First-principles data

* Fe2Al(100) slab (I4/mmm, no. 139), 4.3 Å film: hybrid DFT (HSE06) computed band gap 0.00 eV